Task: estimate the VASP (PBE, initial state) result for a surface of H$_{2}$N–Si–O–Si(NH)–H dimers (strain ε = +1.5%).
Answer: O 1s BE shift -0.27 eV, N 1s BE shift -0.30 eV, Si 2p chemical shift for the left atom 0.58 eV and Si 2p core-level shift of the right atom 0.39 eV

Task: estimate the VASP (PBE, half hole) result for HO–Si(O)(O)–Si–NH2 dimers at +0.5% strain.
Answer: O 1s BE shift 0.81 eV and Si 2p chemical shift for the left atom 2.78 eV

Q: What does VASP (PBE, initial state) give for a surface of H$_{3}$CO–Si–O–Si(O)(O)–Br dimers (strain ε = +1%)?
A: The O 1s BE shift is -0.34 eV and the Si 2p core-level shift of the right atom is 2.00 eV.

Task: estimate the VASP (PBE, half hole) result for the Si(O)–CH$_{2}$–Si(O)(O) dimer terminated by HO on the left and NH$_{2}$ on the right at a strain of +0.5%.
Answer: O 1s BE shift -0.35 eV and Si 2p core-level shift of the right atom 2.79 eV

Q: What does VASP (PBE, initial state) give for the Si–Si dimer with HCC– on the left atom and –OH on the right under −1% applied strain?
A: The O 1s BE shift is -0.25 eV and the Si 2p chemical shift for the left atom is 0.28 eV.

Q: What does r2SCAN ΔSCF with a full core hole give for the oxygen-bridged silicon dimer capped with chlorine on the left and hydrogen on the right?
A: The O 1s BE shift is -0.81 eV and the Si 2p chemical shift for the left atom is 1.69 eV.

Q: What does Quantum ESPRESSO (PBE, equivalent core) give for the dimer-reconstructed surface with H$_{2}$N–Si–NH–Si(O)(O)–H units at an applied strain of −1%?
A: The O 1s BE shift is -0.23 eV and the Si 2p core-level shift of the right atom is 3.39 eV.

Q: What does Quantum ESPRESSO (PBE, equivalent core) give for the HSi–Si(OH) dimer structure (ε = +1.5%)?
A: The O 1s BE shift is -0.12 eV and the Si 2p chemical shift for the left atom is 0.10 eV.

Q: What does VASP (PBE, initial state) give for a +2% strained surface with H$_{3}$CO–Si(CH$_{2}$)–O–Si(O)(O)–F dimers?
A: The O 1s BE shift is -0.43 eV and the Si 2p core-level shift of the right atom is 1.91 eV.

Task: estimate the Quantum ESPRESSO (PBE, equivalent core) result for the H-Si-CH$_{2}$-Si(O)-CH$_{3}$ dimer structure at a strain of +1%.
Answer: O 1s BE shift -1.19 eV, Si 2p chemical shift for the left atom 0.50 eV and Si 2p core-level shift of the right atom 1.07 eV

Q: What does Quantum ESPRESSO (PBE, equivalent core) give for the HO–Si(NH)–NH–Si–SH dimer under +1.5% strain?
A: The O 1s BE shift is -0.05 eV and the Si 2p core-level shift of the right atom is 1.18 eV.

Task: estimate the VASP (PBE, half hole) result for F–Si(CH2)–O–Si–CH3 dimers at +1% strain.
Answer: O 1s BE shift -0.87 eV, Si 2p chemical shift for the left atom 1.86 eV and Si 2p core-level shift of the right atom 1.20 eV